Calculated properties

Calculations on the reaction SiH2CH3* → SiH2* + CH3* (decomposition of an adsorbed fragment; the group's CH3 moves to a surface Si atom that is bonded to its site, and its Si atom bonds to a surface Si atom that is bonded to its site) at neighbouring atoms of two dimers in one row (Si-SiH2CH3 and Si-H) on Si(001)-(2×1), bare except at the reaction site (A = 2.36 nm² per surface cell) with r2SCAN+rVV10 (remark: a bare dimer is flat rather than buckled in some state) yield a zero-point correction to the activation barrier of -0.02 eV and a zero-point correction to the reaction energy of -0.01 eV.
Calculations on the reaction O-GaEt2* → O-GaHEt* + CH2=CH2 (β-hydride elimination; following O-H* + GaEt3 → O-GaEt2* + C2H6; the grafted Ga is bonded to one O and one OH of the surface) on hydroxylated α-cristobalite SiO₂(101) with 4.9 single silanols per nm² (A = 1.63 nm² per surface cell) with r2SCAN+rVV10 yield a zero-point correction to the activation barrier of -0.15 eV and a zero-point correction to the reaction energy (to the separated products) of -0.23 eV.
Calculations on the reaction BH3(g) → BH2* + H* (dissociative adsorption; BH2 goes to the Ge atom and H to the Si atom) at the two atoms of one dimer (bare Si and bare Ge) on bare silicon (001) wafer surface, 2×1 reconstructed (A = 2.36 nm² per surface cell) with r2SCAN+rVV10 yield a zero-point correction to the activation barrier (from the adsorbed state) of -0.05 eV, a zero-point correction to the transition-state energy (relative to the separated reactants) of 0.06 eV and a zero-point correction to the adsorption energy before reaction of 0.11 eV.